DFT results

We ran r²SCAN (on a learned potential's structures, which DFT didn't relax again where its forces were small, with any size correction from that potential's own relaxations) on TaVO5 (P4/n) (ion: Li, by: interstitial, directions: 3) and found that its migration barrier for interstitial Li in all three directions is 0.60 eV.